r²SCAN gives the (10-10) surface of ZrOs2 (P63/mmc) (9.0 Å film) a mean nearest-neighbour (NN) spacing of 2.632 angstrom, a vertical distance between the film's topmost and bottommost nuclei of 7.590 angstrom and a minimum interatomic distance of 2.396 angstrom.